GaN, Cd_Ga-Zn_Ga, charge 0, spin 1, about C1 symmetry, nucleus: Ga with 4 N at 1.90 to 1.95 Å, 3.36 Å from the atom with the most spin | DFT-HSE06 (remark: the isotropic part lacks core polarization) | isotropic hyperfine parameter a(⁶⁹Ga) -45.9 MHz | ⁶⁹Ga anisotropic hyperfine parameter b (A∥ = a + 2b) 0.86 MHz